Simulation summary

crystal, case, theory, avg. bond length (stretching bonds) [angstrom]
α-cristobalite SiO2(101) with 4.9 single silanols per nm², "band of the O-H stretch of weakly hydrogen-bonded OH bonded to Si (the lower in wavenumber of 2 such; 2 modes per cell) at the reacting site before the step O-H* + Mo(NMe2)4 → O-Mo(NMe2)3* + HNMe2, 1.6 nm² cell", rev-vdW-DF2, 0.981